Calculated properties

MnPd4Pt [P2/m] / r2SCAN / formation energy per atom -0.3 eV atom⁻¹
Co2Rh2IrPt2 [C2/m, #12] / r2SCAN / formation energy per atom 0.0 eV atom⁻¹